Within TASK, CuSnO$_{3}$ [R$\bar{3}$, No. 148] is found to have a density of electronic states g(E) within roughly 0.4 eV on either side of the Fermi level of 0.468 states/eV per atom, a spin polarization ratio near the Fermi energy of -99.92 % and a largest local magnetic moment (spin contribution) of 0.666 Bohr magnetons. BaNi$_{2}$Zn$_{3}$ [Cmcm, No. 63] was studied in PBEsol, where its density of electronic states g(E) within roughly 0.4 eV on either side of the Fermi level equals 0.583 states/eV per atom. A neutral Ba vacancy defect (Vac$_\text{Ba}$) (10-fold site) in Ba$_{2}$As [Pnma, No. 62] (24-atom simulation cell) was studied in LDA, where its density of electronic states g(E) within roughly 0.4 eV on either side of the Fermi level equals 0.814 states/eV per atom. Within PBEsol, Se on the Te site (Se$_\text{Te}$) (next to 3 Ag and 3 Sb) in Ag$_{4}$GeSb$_{3}$Te$_{8}$ [R$\bar{3}$m, No. 166] (sublattice concentration 1/16) is found to have a density of electronic states g(E) within roughly 0.4 eV on either side of the Fermi level of 0.304 states/eV per atom. A neutral Ta vacancy (next to 5 Se and 1 Te) in Ta2Mo2Se5Te3 [P1] (24-atom cell) was studied in TM, where its density of electronic states g(E) within roughly 0.4 eV on either side of the Fermi level equals 0.319 states/eV per atom. Within rev-vdW-DF2, Sc$_{4}$Ru$_{2}$NiGa [R$\bar{3}$m, No. 166] is found to have a density of electronic states g(E) within roughly 0.4 eV on either side of the Fermi level of 0.563 states/eV per atom. Si$_{4}$C [I4$_{1}$/amd, No. 141] was studied in r²SCAN+SOC, where its density of electronic states g(E) within roughly 0.4 eV on either side of the Fermi level equals 0.081 states/eV per atom. Sc$_{3}$GeTe$_{2}$ [C2/c, No. 15] was studied in PBEsol, where its density of electronic states g(E) within roughly 0.4 eV on either side of the Fermi level equals 0.388 states/eV per atom.